{"formula": "LiSr2Ge3", "sg": "Pnnm", "xc": "r²SCAN", "cell volume per atom [Å^3/atom]": 25}
{"formula": "Zr6MoRu5", "sg": "Cmmm", "xc": "r²SCAN", "cell volume per atom [Å^3/atom]": 17}